First-principles data

Within r²SCAN, TaMoCo6 [Pmm2] is found to have an average Ta Bader charge of 1.19 e, an average Mo Bader charge of 0.58 e and an average Co Bader charge of -0.29 e.